{"formula": "CaGeO3", "sg": "I41/a", "case": "Li on Ca's site, site 8c at 0 0 0, in the growth that favours it most", "xc": "r2SCAN with HSE06 band edges", "defect formation energy at mid-gap [eV]": 1.04}
{"formula": "ceria (CeO2)", "case": "V_O", "xc": "HSE06", "remark": "a lower state of v_O(0) may be missing", "net spin magnetic moment ms at defect charge 0 [Bohr magnetons]": 2}
{"formula": "Ti0.267Hf0.733N", "sg": "Fm-3m, #225", "case": "disordered solid solution", "xc": "r2SCAN", "mean atomic volume [A^3/atom]": 11.1}
{"formula": "Ba3Fe3NbSi2O14", "sg": "P321", "case": "neutral O vacancy, site 6g at 0.1 0.22 0.22, O-rich", "xc": "r2SCAN+U", "change in total magnetic moment [Bohr magnetons]": 0.0}